DFT results

Task: estimate the DFT (r2SCAN) result for the S–P complex (S_O–P_Si) in quartz (SiO2) (P3221) (charge +1).
Answer: Bader charge of O (mean over 2 atoms 2.1 Å from the defect's centre) -1.57 e, Bader charge of O (one atom 2.2 Å from the defect's centre) -1.57 e, Bader charge of Si (one atom 2.7 Å from the defect's centre) 3.13 e, Bader charge of Si (one atom 3.1 Å from the defect's centre) 3.23 e, Bader charge of O (one atom 3.1 Å from the defect's centre) -1.61 e and Bader charge of O (one atom 3.3 Å from the defect's centre) -1.61 e

Q: What does DFT (r2SCAN) give for the Si–N complex (Si_Hf–N_O) in monoclinic HfO2 (P21/c) (charge -1, on the O site with 4 Hf at 2.14 to 2.25 Å)?
A: The Bader charge of O (one atom 3.9 Å from the defect's centre) is -1.30 e, the Bader charge of Hf (one atom 3.9 Å from the defect's centre) is 2.65 e, the Bader charge of Hf (one atom 4.1 Å from the defect's centre) is 2.64 e, the Bader charge of Hf (one atom 4.2 Å from the defect's centre) is 2.64 e, the Bader charge of O (one atom 4.7 Å from the defect's centre) is -1.29 e and the Bader charge of O (one atom 5.0 Å from the defect's centre) is -1.35 e.

Task: estimate the r²SCAN on r²SCAN+rVV10 geometries result for an O atom (bonded to O of the surface; accepting 2 H bonds from O) of adsorbed atomic O on hydroxylated (0001) surface of α-Al2O3 with a bridging OH density of 15.3 nm⁻² (coverage 0.73 per nm²) (remark: less sure, as electrons probably drifted into a level that the hole pulls down).
Answer: Bader charge of O (with the core hole, counting its charge) -0.24 e and adsorbate's gain of Bader electrons with the core hole (which overstates the charge transfer) 0.67